Formula & Space group & Case & Functional & Result \\
\hline
Cs$_3$Nb$_9$Sb$_7$ & Amm2, #38 & - & r²SCAN+rVV10 & net magnetization 0.00 μB/atom \\
Na$_2$H$_4$TeO$_6$ & C2/m, #12 & - & r²SCAN+rVV10 & calculated band gap E$_g$ 3.78 eV \\
Ti$_4$WC$_5$ & I4/m, #87 & - & r2SCAN & K$_0$ 292 GPa \\
Sc$_3$AlO$_6$ & R$\bar{3}$, #148 & - & r²SCAN+rVV10 & formation enthalpy -3.78 eV/atom \\
K$_5$LiPb$_3$I$_{12}$ & P2/m, #10 & - & HSEsol & density 4.14 g/cm3; energy relative to competing phases 16 meV/atom \\
Co5Sn11Ru3Te13 & P-1 & - & r2SCAN & shear modulus μ 52 GPa; Young's modulus 128 GPa \\
Zr$_5$CoRhIn & P4/mmm, #123 & - & r2SCAN & formation enthalpy -0.37 eV/atom \\
FeGaAlSe$_4$ & I$\bar{4}$, #82 & - & r2SCAN & K$_0$ 41 GPa \\
AuAlO$_2$ & R$\bar{3}$m, #166 & - & HSE06 & calculated band gap E$_g$ 1.74 eV \\
ScCo$_2$As & Fm$\bar{3}$m, #225 & - & r2SCAN & maximum magnetic moment on an individual atom 1.23 Bohr magnetons; μ_0M_s 0.45 T; modulus of the electron spin polarization P(E$_F$) 100 %; energy gain of the FM state over the most stable alternative spin configuration 159 meV per magnetic atom \\
Yb$_3$Cd$_2$As$_2$Se$_2$ & R$\bar{3}$m, #166 & - & HSE06 & calculated band gap E$_g$ 1.23 eV \\
Mn$_3$N$_4$(201) slab & Pnma, #62 & - & r2SCAN & surface energy 1.85 J m-2 \\
BeSi3As2 & Cmc21 & - & HSE06 with spin-orbit coupling & E$_g$,dir − E$_g$ (HSE06+SOC) 0.05 eV; HSE06 band gap reduction due to spin-orbit coupling 0.08 eV \\
Ti$_5$RuSb$_2$ & I4/mcm, #140 & - & r2SCAN & calculated band gap E$_g$ 0.00 eV \\
Hg$_3$TeS$_2$ & Cc, #9 & - & HSE06 & calculated E$_g$ (direct) 0.12 eV \\
IrPd$_2$Al$_2$Bi & P4/nmm, #129 & compare: mixture & RPBE & E$_g$ (RPBE) 0.00 eV \\